* perovskite-type CaTiO3, (111) film at +2% biaxial strain, space group Pc, pseudocubic axes a ≤ b ≤ c: LDA (remark: not checked against measurements; the cell is polar, so this may be a frozen ferroelectric's response) point-charge polarization with formal ionic charges 7.5 μC cm⁻²
* Zr-doped BaTiO3 perovskite (1 Zr replacing Ti per 8 f.u.), R3m phase, no external stress, a ≤ b ≤ c in pseudocubic notation: LDA (remark: not checked against measurements; the cell is polar, so this may be a frozen ferroelectric's response; includes local shifts around the defects) point-charge polarization with formal ionic charges 18.3 μC cm⁻²
* perovskite-type SrTiO3, (110) film at +3% biaxial strain, space group Cc, pseudocubic axes a ≤ b: r2SCAN+rVV10 (remark: not checked against measurements; the cell is polar, so this may be a frozen ferroelectric's response; omits the quantum motion that keeps real SrTiO3 non-polar) point-charge polarization with formal ionic charges 26.3 μC cm⁻²
* rutile-phase TiO2 containing 1 La and 1 Sb in place of Ti atoms per 8 formula units, most stable of the configurations tested, unstressed C2 structure, axes as in ideal rutile with a ≤ b: r2SCAN+rVV10 (remark: not checked against measurements; the rutile cell is partly reconstructed; functionals give different forms of the rutile cell; the cell is polar, so this may be a frozen ferroelectric's response; undoped rutile TiO2 comes out much too soft; includes local shifts around the defects) point-charge polarization with formal ionic charges 7.3 μC cm⁻²
* Hf-doped SrTiO3 perovskite (1 Hf replacing Ti per 4 f.u.), (001) thin film with in-plane lattice fixed to that of SrVO3, P4 symmetry, pseudocubic notation with a ≤ b: r2SCAN+rVV10 (remark: not checked against measurements; for one orientation of the dopants; the cell is polar, so this may be a frozen ferroelectric's response; omits the quantum motion that keeps real SrTiO3 non-polar; includes local shifts around the defects) point-charge polarization with formal ionic charges 13.6 μC cm⁻²
* rutile-phase TiO2 containing 2 Al in place of Ti and 1 vacant O site per 16 formula units, epitaxial (110) film at 50% of the coherent strain on SnO2, lowest in energy of the configurations tested, space group Cm, referred to ideal rutile axes, a ≤ b: PBEsol (remark: not checked against measurements; the rutile cell can't hold a distortion that may lower it; for one orientation of the dopants; the cell is polar, so this may be a frozen ferroelectric's response; undoped rutile TiO2 comes out much too soft; includes local shifts around the defects) point-charge polarization with formal ionic charges 19.8 μC cm⁻²
* anatase TiO2 with 1 Y for Ti and 1 F for O in 16 formula units, lowest arrangement found, stress-free, space group Pm, the ideal anatase cell's axes a ≤ b: r2SCAN+rVV10 (remark: not checked against measurements; the cell is polar, so this may be a frozen ferroelectric's response; includes local shifts around the defects) point-charge polarization with formal ionic charges 2.2 μC cm⁻²
* Ca-doped SrTiO3 perovskite (4 Ca replacing Sr per 8 f.u.), (110) layer, ε_biaxial = 0%, one quasi-random configuration, SG Pm, pseudocubic setting with a ≤ b: r2SCAN+rVV10 (remark: not checked against measurements; the perovskite cell's tilts and polarity may come from its cation order; for one orientation of the dopants; the cell is polar, so this may be a frozen ferroelectric's response; omits the quantum motion that keeps real SrTiO3 non-polar; includes local shifts around the defects) point-charge polarization with formal ionic charges 26.3 μC cm⁻²
* Ruddlesden-Popper-type Sr4Ti3O10, I4/mmm phase under +0.5% (001) epitaxial strain, Ruddlesden-Popper aristotype axes chosen so that a ≤ b: r2SCAN+rVV10 (remark: not checked against measurements; functionals disagree on whether it's polar) point-charge polarization with formal ionic charges 0.0 μC cm⁻²
* rutile phase of TiO2, (100) film strained 50% of the way to the lattice of IrO2, space group P42nm, the ideal rutile cell's axes: LDA (remark: not checked against measurements; functionals give different space groups; the cell is polar, so this may be a frozen ferroelectric's response; undoped rutile TiO2 comes out much too soft) point-charge polarization with formal ionic charges 21.5 μC cm⁻²
* rutile TiO2 with 1 Sr for Ti and 2 F for O in 16 formula units, lowest arrangement found, stress-free, space group P1, the ideal rutile cell's axes a ≤ b: LDA (remark: not checked against measurements; the rutile cell can't hold a distortion that may lower it; the cell is polar, so this may be a frozen ferroelectric's response; undoped rutile TiO2 comes out much too soft; includes local shifts around the defects) point-charge polarization with formal ionic charges 6.9 μC cm⁻²
* TiO2 (rutile phase, 8-f.u. supercell, 1 Ti replaced with Si), (110) layer, +2% equibiaxial strain, P1 space group, rutile aristotype axes a ≤ b: PBEsol (remark: not checked against measurements; functionals disagree on how polar it is; for one orientation of the dopants; the cell is polar, so this may be a frozen ferroelectric's response; undoped rutile TiO2 comes out much too soft; includes local shifts around the defects) point-charge polarization with formal ionic charges 3.5 μC cm⁻²
* coherent rutile TiO2/ZrO2 multilayer with periodic (001) stacking, 1 and 1 cation planes in turn, stress-free, space group Cmc21, the ideal rutile cell's axes a ≤ b: LDA (remark: not checked against measurements; the cell is polar, so this may be a frozen ferroelectric's response; undoped rutile TiO2 comes out much too soft) point-charge polarization with formal ionic charges 21.0 μC cm⁻²
* anatase-type TiO2 with Ti-site co-doping by 1 Al and 1 V per 8 formula units, lowest-energy configuration found, zero stress, space group P2, axes of the ideal anatase cell with a ≤ b: r2SCAN+rVV10 (remark: not checked against measurements; functionals disagree on whether it's polar; the cell is polar, so this may be a frozen ferroelectric's response; includes local shifts around the defects) point-charge polarization with formal ionic charges 3.5 μC cm⁻²
* rutile TiO2, (110) film clamped to the lattice of RuO2, space group Cmm2, the ideal rutile cell's axes a ≤ b: r2SCAN+rVV10 (remark: not checked against measurements; the cell is polar, so this may be a frozen ferroelectric's response; undoped rutile TiO2 comes out much too soft) point-charge polarization with formal ionic charges 30.6 μC cm⁻²
* rutile-phase TiO2 containing 2 Al in place of Ti and 1 vacant O site per 16 formula units, lowest arrangement found, (110) film at -1% biaxial strain, space group Fmm2, the ideal rutile cell's axes a ≤ b: r2SCAN+rVV10 (remark: not checked against measurements; the rutile cell can't hold a distortion that may lower it; functionals disagree on how polar it is; for one orientation of the dopants; the cell is polar, so this may be a frozen ferroelectric's response; undoped rutile TiO2 comes out much too soft; includes local shifts around the defects) point-charge polarization with formal ionic charges 4.9 μC cm⁻²
* Ruddlesden-Popper-type Sr3Ti2O7, (001) film at +1% biaxial strain, space group Fmm2, the ideal Ruddlesden-Popper cell's axes a ≤ b: PBEsol (remark: not checked against measurements; functionals disagree on whether it's polar; the cell is polar, so this may be a frozen ferroelectric's response; its symmetry isn't settled) point-charge polarization with formal ionic charges 5.0 μC cm⁻²
* Hf-doped SrTiO3 perovskite (5 Hf replacing Ti per 8 f.u.), SQS, no configurational averaging, zero stress, space group: P1, pseudocubic axes: a ≤ b ≤ c: PBEsol (remark: not checked against measurements; the cell is polar, so this may be a frozen ferroelectric's response; omits the quantum motion that keeps real SrTiO3 non-polar; includes local shifts around the defects) point-charge polarization with formal ionic charges 8.0 μC cm⁻²
* rutile-phase TiO2 containing 2 Y in place of Ti and 1 vacant O site per 12 formula units, stress-free Pm cell, most stable ordering found, in the frame of the ideal rutile cell with a ≤ b: PBEsol (remark: not checked against measurements; the rutile cell can't hold a distortion that may lower it; functionals disagree on whether it's polar; the soft mode is very sensitive to the pseudopotentials; the cell is polar, so this may be a frozen ferroelectric's response; its symmetry isn't settled; undoped rutile TiO2 comes out much too soft; includes local shifts around the defects) point-charge polarization with formal ionic charges 9.1 μC cm⁻²
* perovskite CaTiO3 with 1 Y for Ti and 1 F for O in 8 formula units, lowest arrangement found, stress-free, space group P1, pseudocubic axes a ≤ b ≤ c: LDA (remark: not checked against measurements; the cell is polar, so this may be a frozen ferroelectric's response; includes local shifts around the defects) point-charge polarization with formal ionic charges 7.5 μC cm⁻²
* rutile TiO2 with 2 Sc for Ti and 1 O vacancy in 8 formula units, lowest arrangement found, (110) film at +2% biaxial strain, space group Cm, the ideal rutile cell's axes a ≤ b: PBEsol (remark: not checked against measurements; functionals disagree on whether it's polar; for one orientation of the dopants; the cell is polar, so this may be a frozen ferroelectric's response; undoped rutile TiO2 comes out much too soft; includes local shifts around the defects) point-charge polarization with formal ionic charges 5.4 μC cm⁻²
* rutile phase of TiO2, (110) film strained 25% of the way to the lattice of RhO2, space group Cmmm, the ideal rutile cell's axes a ≤ b: LDA (remark: not checked against measurements; undoped rutile TiO2 comes out much too soft) point-charge polarization with formal ionic charges 0.0 μC cm⁻²
* rutile-phase TiO2 containing 2 Ga in place of Ti and 1 vacant O site per 8 formula units, most stable of the configurations tested, unstressed P1 structure, axes as in ideal rutile with a ≤ b: r2SCAN+rVV10 (remark: not checked against measurements; functionals disagree on whether it's polar; the cell is polar, so this may be a frozen ferroelectric's response; undoped rutile TiO2 comes out much too soft; includes local shifts around the defects) point-charge polarization with formal ionic charges 11.9 μC cm⁻²
* Ba-substituted rutile TiO2 with interstitial hydrogen (16-f.u. supercell, 1 Ba_Ti, 2 H_i), most stable of the configurations tested, unstressed P1 structure, axes as in ideal rutile with a ≤ b: LDA (remark: not checked against measurements; the rutile cell is partly reconstructed; the rutile cell can't hold a distortion that may lower it; the cell is polar, so this may be a frozen ferroelectric's response; undoped rutile TiO2 comes out much too soft; includes local shifts around the defects) point-charge polarization with formal ionic charges 15.5 μC cm⁻²